{"compound": "W₂MoSi₆", "space_group": "#21", "system": "(001) slab, 6.6 Å slab", "method": "DFT (PBE)", "workfunction [eV]": 4.3}
{"compound": "ordered LiTa₀.₅Nb₀.₅O₃", "space_group": "#146", "method": "DFT (PBEsol)", "formation energy per atom [eV per atom]": -2.7}
{"compound": "MgCd₂SeTe₂", "space_group": "#156", "method": "DFT (PBE)", "remark": "doubtful", "direction-averaged optical dielectric constant": 7.382, "polarization-averaged long-wavelength refractive index": 2.717}
{"compound": "TiCoCu2", "space_group": "Pmmm", "system": "(110) surface, 6.5 Å film", "method": "revPBE", "DOS spin polarization near EF [%]": -18.54}
{"compound": "La₃YO₆", "space_group": "#8", "system": "nitrogen incorporated on the oxygen sublattice (N_O) (site 5 of 6), 16.7% N-doped", "method": "DFT (PBE)", "total magnetization of the cell [μB]": 1, "largest on-site spin moment [μB]": 0.699}
{"compound": "ordered KMgSb₀.₅As₀.₅", "space_group": "#74", "method": "DFT (PBEsol)", "electron effective mass m* [mₑ]": 0.14}
{"compound": "Sc₂InAl₃N₆", "space_group": "#157", "method": "DFT (PBEsol)", "electron effective mass m* [mₑ]": 0.34}
{"compound": "zinc-blende tin carbide", "system": "neutral vacancy on the tin sublattice (V_Sn), 32 atoms/cell", "method": "PBE0", "remark": "doubtful", "theoretical largest Eg near the Fermi energy [eV]": 1.062}
{"compound": "Rb₄PdPtC₄", "space_group": "#12", "system": "(010) slab, 5.3 Å slab", "method": "r2SCAN meta-GGA", "ionization potential [eV]": 1.2}
{"compound": "GeSb₂SeTe₃", "space_group": "#160", "system": "two-dimensional (2D) nanosheet, 1-layer", "method": "HSE06 hybrid DFT", "remark": "doubtful: the step to a band edge, which was taken from another method's bands, may not hold here", "theoretical electronic band gap [eV]": 0.4}
{"compound": "ordered In₀.₆Ga₀.₄P₀.₆As₀.₄", "space_group": "#8", "system": "neutral arsenic antisite on the indium site (As_In) (next to 1 As and 3 P), 30 atoms/cell", "method": "DFT (PBEsol)", "theoretical largest Eg near the Fermi energy [eV]": 0.460, "theoretical energy gap between occupied and unoccupied states [eV]": 0.460}
{"compound": "beta-gallium(III) oxide", "system": "(100) slab, 11.9 Å slab", "method": "DFT (PBE)", "remark": "doubtful: it includes the strain energy of another functional's geometry", "surface energy [J/m^2]": 0.4}
{"compound": "In₂GaAs₂Sb", "space_group": "#44", "system": "(010) slab, 6.5 Å slab", "method": "HSE03", "E_vac − E_CBM [eV]": 4.1}
{"compound": "Sc2Ge2Te5", "space_group": "P-3m1", "system": "neutral Ge vacancy, 36-atom cell, from the pure elements", "method": "rVV10", "remark": "doubtful: it includes the strain energy of another functional's geometry", "E_form [eV]": 0.2}
{"compound": "NbMoS4", "space_group": "Cm", "method": "r2SCAN+D3(BJ)", "average DOS within approximately ±0.2 eV of the Fermi level [states/eV per atom]": 0.461}
{"compound": "PdNiGe", "space_group": "#129", "system": "(001) slab, 18.6 Å slab", "method": "PET-MAD-S 1.6 (machine-learned potential)", "surface energy [J/m^2]": 1.2}